Calculated properties

HSE06 run on SrLa2ZrO6 [R3] finished: volume = 16 A^3/atom
OFR2 run on GaIn3SbP2As [Cm] finished: theoretical E_gap = 0.0 eV
EAM (force field) run on MoPd₄(10-11) slab [R-3m, rhombohedral], film thickness 4.7 Å finished: surface energy σ = 1.8 J/m²
r²SCAN run on Pt₂Cu(001) slab [Pnma, orthorhombic], film thickness 4.1 Å finished: E_vac − E_F = 5.1 eV
r²SCAN run on W₃MoGe₂Si₆ [C2/m, monoclinic], Al_Si center (next to 3 Mo, 5 Si and 2 W), on 1 of 18 sublattice sites finished: a-axis lattice constant = 8.565 Å, lattice constant b = 3.235 Å, cell length c = 12.56 Å, average distance from the dopant site to its 10 nearest neighbors = 2.648 Å, ΔV/V (per-atom volumes) = 0.410 %
HSE06 run on Co3Ni5Ge8 [Pm], Sb substituting for Ge (site 2 of 8), 1 in 16 finished: N(E) within ~0.4 eV of E_F = 0.231 states/eV per atom
r2SCAN+D3(BJ)-ATM run on In₆P₄AsSb [C2, monoclinic], neutral Vac_P center (site 4 of 4), periodic cell with 36 atoms (remark: doubtful: the moment doesn't fit the electron count, so bands are partly filled on this k-mesh) finished: total spin magnetic moment of the cell = 0.833 μ_B, maximum atom-resolved spin moment = 0.053 μ_B
PBEsol run on Ir₂Co₂NiAl₅, (110)-oriented slab, ~8 Å thick ({101} of the parent tetragonal lattice), outermost Al replaced by Si finished: E_vac − E_F = 4.7 eV
HSE06 run on Sc2Fe3Al [P63/mmc], (10-10) surface, 12.9 Å film finished: N(E) within ~0.2 eV of E_F = 0.458 states/eV per atom, spin polarization around the Fermi energy = -4.17 %, maximum atom-resolved spin moment = 2.936 μ_B
WC run on Zr₂Sn, (100)-oriented slab, thickness ~8 Å, Pb replacing the outermost Sn atoms finished: theoretical E_gap = 0.0 eV
r²SCAN run on Ti₇Mn₂(001) slab [C2/m, monoclinic], film thickness 17.9 Å finished: surface energy σ = 2.0 J/m²
PBEsol run on CaScPt₂Al(100) slab [I-4m2, tetragonal], film thickness 10.4 Å finished: E_vac − E_F = 3.5 eV
LDA run on Ca₂Zn₂AsPH₂ [Cm, monoclinic] finished: theoretical E_gap = 0.9 eV
HSE06 run on La8P3NS3 [R-3m] finished: theoretical E_gap = 0.0 eV
r²SCAN run on HfZrN₂ [P-6m2, hexagonal], Ta_Zr center, on 1 of 9 sublattice sites finished: a-axis lattice constant = 3.152 Å, cell length c = 5.458 Å, average distance from the dopant site to its 6 nearest neighbors = 2.231 Å, ΔV/V (per-atom volumes) = -0.794 %
PBEsol run on Ba₂ThCu₂S₅ [C2/m, monoclinic], neutral S_Cu center, periodic cell with 30 atoms (remark: doubtful: the moment doesn't fit the electron count, so bands are partly filled on this k-mesh) finished: total spin magnetic moment of the cell = 0.816 μ_B, maximum atom-resolved spin moment = 0.130 μ_B